Simulation summary

Within r²SCAN, RbAuO2 (space group Cmcm) is found to have an unsigned quadrupole coupling constant (QCC) of Au of 177 MHz and a highest zero-field quadrupole resonance frequency of the Au nuclei of 94.1 MHz.
Within r²SCAN, ZrRhAuZn (space group I-4m2) is found to have an electric field gradient (EFG) V_zz at gold nuclei of -3.09 ×10²¹ V/m², an asymmetry parameter η of the Au EFG tensor of 0.00, an unsigned quadrupole coupling constant (QCC) of Au of 40.9 MHz and a highest zero-field quadrupole resonance frequency of the Au nuclei of 20.5 MHz.